formula  space group  method  remark  Θ_D (elastic) [K]
NiZnO₂  Cm, monoclinic  PET-OMat-S (machine-learned potential)  not the ground state  297.8
ordered Sn₀.₆₂₅Ge₀.₁₂₅Si₀.₂₅  Cm, monoclinic  PET-OMat-S (machine-learned potential)  -  251.0